an optimally tuned hybrid (PBE-based) predicts that MoB2S4 in #174 has a tuned share of exact exchange at short range of 31.4 % and a spread of the Wannier function that it's tuned on of 1.75 Å².